## tetragonal CoPtAl₂ [P4/mmm, tetragonal]
r2SCAN+SOC results
remark: doubtful: the cell and its end members may not have kept one structure
alloy formation enthalpy from the Pm-3m parent compounds CoAl and PtAl: 6.157 meV per atom